chlorinated monoclinic HfO2(-111), with 2.3 terminal Cl and 6.9 bridging Cl per nm², surface Hf atom (bonded to 6 O and Cl; 2.9 Å below the surface's top heavy atom; one of 3 alike) by HSE06 ΔSCF on r2SCAN+rVV10 geometries (remark: its lab check passed, but had no case like this; less sure for a transition metal in a compound) -> Hf 4f7/2 chemical shift referenced to the substrate's own Hf 4f7/2 line 0.22 eV